Tl6TaNbO8 (Amm2, No. 38) was studied in DFT (PBE), where its electron band mass equals 0.60 mₑ.

Within PBE+D3(BJ), MgSn5O6 (P4mm, No. 99) (+0.75% biaxial strain parallel to (001)) is found to have an electron band mass of 0.34 mₑ.

zinc-blende germanium carbide (-2.25% biaxial strain parallel to (110)) was studied in DFT-LDA, where its electron band mass equals 0.32 mₑ.

Ag2TaSbO6 (R-3) (+5.4% shear strain between [1-100] and [0001]) was studied in DFT (PBE) (remark: doubtful), where its electron band mass equals 0.29 mₑ.